{"formula": "Nd3AsSe3", "sg": "R3c", "xc": "a search for surface states (r2SCAN+rVV10)", "remark": "may differ on a face or cut of like energy; 4f levels left out", "calculated part of the energy gap Eg taken up by surface states [eV]": 0.01, "calculated band gap narrowing due to occupied surface states [eV]": 0.01, "calculated in-gap extent of unoccupied surface states below the bulk CBM [eV]": 0.00}
{"formula": "ZnMg3O4", "sg": "P63/mmc", "xc": "a search for surface states (r2SCAN)", "calculated part of the energy gap Eg taken up by surface states [eV]": 0.04, "calculated band gap narrowing due to occupied surface states [eV]": 0.00, "calculated in-gap extent of unoccupied surface states below the bulk CBM [eV]": 0.04}
{"formula": "AgMgBeAlTe4", "sg": "Pc", "case": "face: (1 0 0)", "xc": "a search for surface states (r2SCAN+rVV10)", "remark": "may differ on a face or cut of like energy", "calculated part of the energy gap Eg taken up by surface states [eV]": 0.24, "calculated band gap narrowing due to occupied surface states [eV]": 0.00, "calculated in-gap extent of unoccupied surface states below the bulk CBM [eV]": 0.24}
{"formula": "AlBe2CN", "sg": "P63/mmc", "xc": "a search for surface states (r2SCAN)", "calculated part of the energy gap Eg taken up by surface states [eV]": 0.00, "calculated band gap narrowing due to occupied surface states [eV]": 0.00, "calculated in-gap extent of unoccupied surface states below the bulk CBM [eV]": 0.00}
{"formula": "Mg3SbN", "sg": "Pm-3m", "xc": "a search for surface states (r2SCAN+rVV10)", "remark": "may differ on a face or cut of like energy", "calculated part of the energy gap Eg taken up by surface states [eV]": 0.04, "calculated band gap narrowing due to occupied surface states [eV]": 0.00, "calculated in-gap extent of unoccupied surface states below the bulk CBM [eV]": 0.04}
{"formula": "BeCdTe2", "sg": "Pna21", "xc": "a search for surface states (r2SCAN+rVV10)", "remark": "may differ on a face or cut of like energy", "calculated part of the energy gap Eg taken up by surface states [eV]": 0.00, "calculated band gap narrowing due to occupied surface states [eV]": 0.00, "calculated in-gap extent of unoccupied surface states below the bulk CBM [eV]": 0.00}
{"formula": "GaAgSi3H2Br3", "sg": "P-1", "xc": "a search for surface states (r2SCAN)", "calculated part of the energy gap Eg taken up by surface states [eV]": 0.00, "calculated band gap narrowing due to occupied surface states [eV]": 0.00, "calculated in-gap extent of unoccupied surface states below the bulk CBM [eV]": 0.00}
{"formula": "berlinite-type GaPO4", "xc": "a search for surface states (r2SCAN)", "calculated part of the energy gap Eg taken up by surface states [eV]": 0.50, "calculated band gap narrowing due to occupied surface states [eV]": 0.11, "calculated in-gap extent of unoccupied surface states below the bulk CBM [eV]": 0.40}
{"formula": "AlIn7Ra4Te16", "sg": "Pm", "xc": "a search for surface states (r2SCAN+rVV10)", "remark": "may differ on a face or cut of like energy", "calculated part of the energy gap Eg taken up by surface states [eV]": 0.02, "calculated band gap narrowing due to occupied surface states [eV]": 0.02, "calculated in-gap extent of unoccupied surface states below the bulk CBM [eV]": 0.00}
{"formula": "BaMg2CdAl2Ge2O10F2", "sg": "C2", "xc": "a search for surface states (r2SCAN)", "calculated part of the energy gap Eg taken up by surface states [eV]": 0.07, "calculated band gap narrowing due to occupied surface states [eV]": 0.07, "calculated in-gap extent of unoccupied surface states below the bulk CBM [eV]": 0.00}
{"formula": "Zn2P2O7", "sg": "C2/c", "xc": "a search for surface states (r2SCAN)", "calculated part of the energy gap Eg taken up by surface states [eV]": 0.00, "calculated band gap narrowing due to occupied surface states [eV]": 0.00, "calculated in-gap extent of unoccupied surface states below the bulk CBM [eV]": 0.00}